r²SCAN+rVV10 predicts that Ti substituting for Cr in Ca2CrTaO6 (C2/m) (1 in 4) (remark: not the ground state) has an energy of substitution of -1.63 eV. MS-PBEl gives substitutional silicon on the nitrogen site in hexagonal Zr₂N₂Se (P6₃/mmc, #194) (1 of 16 replaced) (remark: doubtful: it includes the strain energy of another functional's geometry) an energy of substitution of 6.18 eV. r²SCAN+D4 gives substitutional chlorine on the sulfur site (next to 1 Sb) in triclinic Cu₂Ba₃Rb₂Sb₂S₁₀ (P1̄, #2) (1 of 20 replaced) (remark: doubtful: it includes the strain energy of another functional's geometry) an energy of substitution of -0.77 eV. r²SCAN predicts that substitutional cobalt on the niobium site in A15 SnNb₃ (1 of 24 replaced) has an energy of substitution of 0.67 eV.